single gas-phase pair of neutral Lu and Re atoms, lowest of the calculated electronic states by scalar-relativistic r2SCAN => E_HOMO at R = 0.9 Å -5.21 eV, E_HOMO at R = 1 Å -4.66 eV, E_HOMO at R = 1.1 Å -4.32 eV, E_HOMO at R = 1.2 Å -4.13 eV, E_HOMO at R = 1.3 Å -4.09 eV, E_HOMO at R = 1.4 Å -3.79 eV
single gas-phase pair of neutral Hf and Hg atoms, lowest of the calculated electronic states by scalar-relativistic r2SCAN => E_HOMO at R = 2.8 Å -4.01 eV